Computed values

oxidative addition [Rh(Me-amd)(CO)] + H<sub>2</sub>S → [RhH(Me-amd)(SH)(CO)] in the gas phase, Me-amd: N,N'-dimethylacetamidinate / ωB97X-D3(BJ) / q<sub>Hirshfeld</sub>(Rh) in the product 0.36 e